Computed values

amorphous HfO2 with 6.7 OH per nm², HfI4 adsorbed on a full inhibitor layer of (dimethylamino)trimethylsilane (bound by SiMe3(NMe2) + H* → SiC3H9* + C2H7N; 2.5 per nm²), 1.19 nm² cell by transition-state theory on HSE06-D3(BJ)//r²SCAN+rVV10 (remark: not checked against measurements; one patch of a glass that a learned potential made; with estimated vibrations) -> Arrhenius desorption activation energy of the intact molecule at 250 °C 1.61 eV, log10(k_des/s⁻¹) for molecular desorption at 150 °C -0.6, log10(k_des/s⁻¹) for molecular desorption at 250 °C 3.1, log10(k_des/s⁻¹) for molecular desorption at 350 °C 5.6
OH-terminated amorphous SiO2 (4.1 OH nm⁻²), H2 adsorbed on a full inhibitor layer of butanoic acid (bound by nPrCOOH + OH* → C4H7O2* + H2O; 3.4 per nm²), surface cell area 1.45 nm² by transition-state theory on HSE06-D3(BJ)//r²SCAN+rVV10 (remark: r2SCAN+rVV10 missed its lab check on layers' densities and losses; one patch of a glass that a learned potential made; the slab has a lower form) -> Arrhenius desorption activation energy of the intact molecule at 250 °C 0.03 eV, log10(k_des/s⁻¹) for molecular desorption at 150 °C 12.4, log10(k_des/s⁻¹) for molecular desorption at 250 °C 12.5, log10(k_des/s⁻¹) for molecular desorption at 350 °C 12.5, log10(k_des/s⁻¹) for molecular desorption at 450 °C 12.5
clean ruthenium (0001) surface, MoO2Cl2 adsorbed on a full inhibitor layer of butanal (bound by butanal → C4H7O* + ½ H2; 3.8 per nm²), surface cell area 1.57 nm² by transition-state theory on optB88-vdW//r²SCAN+rVV10 (remark: not checked against measurements; with estimated vibrations) -> Arrhenius desorption activation energy of the intact molecule at 400 °C 1.36 eV, log10(k_des/s⁻¹) for molecular desorption at 250 °C 4.3, log10(k_des/s⁻¹) for molecular desorption at 400 °C 7.2, log10(k_des/s⁻¹) for molecular desorption at 550 °C 9.0
clean tungsten (110) surface, (diisopropylamino)silane adsorbed on a full inhibitor layer of aniline (bound by aniline → C6H6N* + ½ H2; 2.7 per nm²), surface cell area 1.48 nm² by transition-state theory on r²SCAN+rVV10 (remark: not checked against measurements; the inhibitors move aside, over an unknown barrier; with estimated vibrations) -> Arrhenius desorption activation energy of the intact molecule at 250 °C 1.77 eV, log10 of the pre-exponential for desorption of the adsorbed molecule without reaction, in s⁻¹, at 250 °C 18.7, log10(k_des/s⁻¹) for molecular desorption at 150 °C -2.4, log10(k_des/s⁻¹) for molecular desorption at 250 °C 1.7, log10(k_des/s⁻¹) for molecular desorption at 350 °C 4.4